When triclinic Hg4 Mg2 S3 Se3 (#1) is calculated with optB86b-vdW (remark: doubtful: it includes the strain energy of another functional's geometry), the formation energy per atom is -0.6 eV atom⁻¹.

When Cd4Zn4S7Se (P3m1) is calculated with optB88-vdW, the formation energy per atom is -0.8 eV atom⁻¹.

When orthorhombic Mo2 Ni1 Pt1 (#65) is calculated with HSE06 (remark: doubtful: it includes the strain energy of another functional's geometry), the formation energy per atom is 0.0 eV atom⁻¹.

We ran r²SCAN+D3(BJ) on monoclinic Br4 Ca2 Cd1 I2 (#12) and found that its formation energy per atom is -2.0 eV atom⁻¹.

We ran HSE06 on Sr4CaS5 (I4/mmm) and found that its formation energy per atom is -2.3 eV atom⁻¹.

We ran MACE-MPA-0 (machine-learned potential) on orthorhombic Nb5 Zn1 (#65) and found that its formation energy per atom is 0.0 eV atom⁻¹.

When Mg3Pt3Ge (R-3m) is calculated with mBEEF, the formation energy per atom is -0.7 eV atom⁻¹.

When cubic Co7 Cu1 (#225) is calculated with r²SCAN+rVV10, the formation energy per atom is 0.0 eV atom⁻¹.

When tetragonal Al8 Co1 Fe1 Hf2 (#139) is calculated with HSE06, the formation energy per atom is -0.3 eV atom⁻¹.

We ran MACE-MPA-0 (machine-learned potential) on cubic Cu3 S4 Ti1 (#215) and found that its formation energy per atom is -0.7 eV atom⁻¹.

We ran optB86b-vdW on hexagonal La2 P2 Pd1 Pt1 (#187) and found that its formation energy per atom is -1.4 eV atom⁻¹.

We ran SG4 on rhombohedral ordered In0.75Ga0.125Al0.125P (#160) (remark: doubtful: it includes the strain energy of another functional's geometry) and found that its formation energy per atom is -0.2 eV atom⁻¹.

We ran PBEsol on In3Ga2AsSb4 (R3m) and found that its formation energy per atom is -0.1 eV atom⁻¹.

We ran r²SCAN on hexagonal B1 Mg3 N3 (#176) and found that its formation energy per atom is -1.0 eV atom⁻¹.

We ran revTPSS on Zr4SeS (P-6m2) and found that its formation energy per atom is -1.0 eV atom⁻¹.

When TlInSeCl6 (I-4) is calculated with TM, the formation energy per atom is -0.7 eV atom⁻¹.

We ran LAK on La2S2Te (Immm) (remark: doubtful: it includes the strain energy of another functional's geometry) and found that its formation energy per atom is -2.3 eV atom⁻¹.

When MgCu2-type BaPd2 is calculated with r²SCAN+rVV10, the formation energy per atom is -0.7 eV atom⁻¹.

We ran PBEsol on TiMn2Si (Fm-3m) and found that its formation energy per atom is -0.6 eV atom⁻¹.

We ran PBEsol on tetragonal Ag2 Ba1 Si2 (#139) and found that its formation energy per atom is -0.3 eV atom⁻¹.

We ran LAK on cubic Cl6 Fr2 Mn1 (#225) (remark: doubtful: it includes the strain energy of another functional's geometry) and found that its formation energy per atom is -1.8 eV atom⁻¹.

When Cu3Mn (R-3m) is calculated with HSE06 (remark: not the ground state), the formation energy per atom is 0.1 eV atom⁻¹.

We ran OFR2 on tetragonal Ag1 Al7 La2 (#115) and found that its formation energy per atom is -0.4 eV atom⁻¹.

We ran TPSS on orthorhombic Ga1 Pd1 Ru1 Zn1 (#47) and found that its formation energy per atom is -0.5 eV atom⁻¹.